DFT results

| Formula | Case | Method | Remark | Rising-edge energy at 0.25 Mb in the O K-edge absorption spectrum [eV] | O K-edge absorption centroid position in the 528–548 eV window [eV] | Position of the 1st of 3 absorption peaks at the O K edge [eV] | E_peak (O K-edge XAS, 2nd of 3 peaks) [eV] | hν at O K-edge XAS peak 3 of 3 [eV] |
|---|---|---|---|---|---|---|---|---|
| low-density non-crystalline InGaZnO4 (mass density 5.24 g/cm³) | O atom (neighbours Zn at 1.84 Å (which has 3 O), Ga at 1.85 Å (4 O), Zn at 1.89 Å (3 O); 2.8 Å from the defect) at an O vacancy (charge +2; the missing O was bonded to 1 In and 3 Zn; nearest metals In at 2.2 Å, Zn at 2.3 Å, Zn at 2.4 Å, Zn at 2.5 Å and Ga at 3.6 Å), 1 eV broadening, energies calibrated against the measured ZnO peak | LAK with a full core hole on r²SCAN geometries | such values missed their lab check; a learned potential made the glass; includes a lasting rearrangement of the glass | 531.85 | 538.70 | 534.9 | 540.7 | 543.4 |